Computed values

## CaY6Se8 [Fm-3m], neutral Se vacancy (6-fold site), supercell of 60 atoms
r2SCAN+SOC results
remark: doubtful
density of electronic states g(E) within roughly 0.4 eV on either side of the Fermi level: 0.348 states/eV per atom